transition-state theory on r2SCAN+rVV10 (no better than guessing on published processes) predicts that the initial uptake of HfCl4 after the inhibitor tris(dimethylamino)(methyl)silane (100 Pa; a layer with a one-molecule gap in each cell wherever it stays) on clean W(110) surface versus an a-SiO2 surface with 4.1 OH groups per nm² (10 Pa precursor partial pressure) (remark: this method missed its lab check on sticking probabilities; first steps on ideal surfaces, not a film's selectivity; one patch of a glass that a learned potential made; the slab has a lower form; this approach missed its lab check on selectivity; uptake on SiO2 may be too high; uptake on W(110) may be too high) has a log10(R_W(110)/R_SiO2) for uptake at 150 °C of 0.0, a log10(R_W(110)/R_SiO2) for uptake at 250 °C of 0.0 and a log10(R_W(110)/R_SiO2) for uptake at 350 °C of 0.0.